Computed values

Within AM05, Co3PtPd in R3m (spins ferromagnetic) is found to have a net magnetic moment of 1.2 μB/atom.
orthorhombic TiCu6Al in Pmm2, orthorhombic was studied in DFT (PBEsol), where its lattice constant a equals 4.264 Å, its lattice constant b equals 5.087 Å, its lattice constant c equals 4.505 Å, its density equals 7.753 g/cm³ and its mean distance to the nearest neighbour equals 2.522 Å.